{"compound": "rock-salt strontium oxide", "method": "AFQMC on cohesion (against r2SCAN)", "auxiliary-field quantum Monte Carlo correction to the cohesive energy [eV atom⁻¹]": -0.07}